Compound, Symmetry, System, Functional, Remark, Result
MgCdHg2Se4, I-42m, -, DD-PBE0+SOC, -, calculated max. energy gap near E_F 0.859 eV; calculated HOMO-LUMO energy gap ΔE_HL 0.859 eV
TiNb5Al2C4, P3m1, "Sn replacing Nb (site 2 of 5), 1 in 20", r²SCAN+D3(BJ), -, density of electronic states g(E) within roughly 0.4 eV on either side of the Fermi level 0.323 states/eV per atom
Rb2NbO3F, -, "(100) slab, about 10 Å thick", r2SCAN meta-GGA, -, conduction band minimum below the vacuum level 3.01 eV
Cs5AuBr4, I4/mmm, -, DFT (PBEsol), -, B_0 12 GPa
3R-molybdenum disulfide, R3m, "Si replacing Mo, 1 in 12", HISS, -, calculated max. energy gap near E_F 0.273 eV; calculated HOMO-LUMO energy gap ΔE_HL 0.165 eV; total spin magnetic moment of the cell 2 Bohr magnetons; largest single-site spin moment (m_max) 0.502 Bohr magnetons
CrMn2Si, P4/mmm, -, r2SCAN meta-GGA, "doubtful: a missing or small moment may come from starting with too little spin, or none", density of electronic states g(E) within roughly 0.4 eV on either side of the Fermi level 0.613 states/eV per atom
HfTaCN(11-20) surface, P3m1, 4.6 Å film, r²SCAN+D3(BJ), -, density of electronic states g(E) within roughly 0.2 eV on either side of the Fermi level 0.693 states/eV per atom
Ru3Rh, Imm2, -, r²SCAN+SOC, -, density of electronic states g(E) within roughly 0.2 eV on either side of the Fermi level 0.866 states/eV per atom; average Fermi velocity 5.268 10⁵ m/s